Computed values

| formula | system | method | remark | E_seg relative to the same defect in bulk IrAl (negative = bound) [eV] |
|---|---|---|---|---|
| diffusion of the interstitial N along the coincidence interface of IrAl(110) with O-terminated α-quartz SiO2(0001) | matched at 10:6 surface cells, rotated by 0°, SiO2 strained by 1.4% and -0.6% | RPBE | the same calculation in r2SCAN missed its lab check; an idealized interface | -3.03 |